formula; space group; case; theory; result
Sc3SnO; Pm-3m; -; LDA; lowest optical phonon at the zone centre (negative if imaginary) 156.7 cm⁻¹
Hg2SnGeP4; I-4; on the lattice of Hg2SnGeAs4; r2SCAN; lowest optical phonon at the zone centre (negative if imaginary) 35.16 cm⁻¹
trigonal Al₂GaBAs₄; P3m1; -; GFN1-xTB (tight binding); lowest optical phonon at the zone centre (negative if imaginary) 31.81 cm⁻¹
tetragonal ordered Mg₀.₄Cd₀.₂Zn₀.₄Se; I4̄m2; -; r2SCAN; "lowest optical phonon at the zone centre (negative if imaginary) 38.71 cm⁻¹; mean electronic relative permittivity 5.428; long-wavelength refractive index (mean over directions) 2.330"
monoclinic AlCsSe₃; Cc; -; HSE06; lowest optical phonon at the zone centre (negative if imaginary) 22.40 cm⁻¹
MgRh5; P-62m; +1% biaxial strain in the (0001) plane; MACE-MPA-0 (machine-learned potential); lowest optical phonon at the zone centre (negative if imaginary) 99.16 cm⁻¹
monoclinic AlIn₃NAs₃; Cm; -; MACE-MPA-0 (machine-learned potential); lowest optical phonon at the zone centre (negative if imaginary) 45.47 cm⁻¹
rhombohedral Au₂InSb; R3̄m; -; r2SCAN; lowest optical phonon at the zone centre (negative if imaginary) 80.37 cm⁻¹
monoclinic ordered Cd₀.₂₅Zn₀.₇₅Se₀.₅Te₀.₅; Pm; -; Stillinger-Weber (force field); lowest optical phonon at the zone centre (negative if imaginary) 67.52 cm⁻¹
tetragonal CdBeO₂; I4̄2d; -; PBEsol+D3(BJ)-ATM; "lowest optical phonon at the zone centre (negative if imaginary) 118.2 cm⁻¹; mean electronic relative permittivity 4.757; long-wavelength refractive index (mean over directions) 2.181; birefringence (extraordinary less ordinary index) -0.018"
tetragonal ordered Ga₀.₂Al₀.₈P; I4̄; -; PBEsol; "lowest optical phonon at the zone centre (negative if imaginary) 131.6 cm⁻¹; mean electronic relative permittivity 8.730; long-wavelength refractive index (mean over directions) 2.955; birefringence (extraordinary less ordinary index) -0.001"
tetragonal GaKSe₂; I4/mcm; -; r2SCAN; lowest optical phonon at the zone centre (negative if imaginary) 81.05 cm⁻¹
In3AlN3P; P3m1; -; PBEsol; lowest optical phonon at the zone centre (negative if imaginary) 55.52 cm⁻¹
tetragonal ordered Mg₀.₅Cd₀.₅PbAs₂; I4̄; -; PBEsol; lowest optical phonon at the zone centre (negative if imaginary) 37.91 cm⁻¹
tetragonal B₇PSb₆; I4̄m2; -; SevenNet-0 (machine-learned potential); lowest optical phonon at the zone centre (negative if imaginary) 55.01 cm⁻¹
rhombohedral Zn₄Cd₃Se₇; R3m; -; PBEsol; lowest optical phonon at the zone centre (negative if imaginary) 21.38 cm⁻¹